Task: estimate the r²SCAN result for Cs3KSe2 [P-4m2] (on the lattice of Cs3KS2).
Answer: ⟨dNN⟩ 3.452 angstrom and mean Se-site bond distance (CN = 8) 3.470 angstrom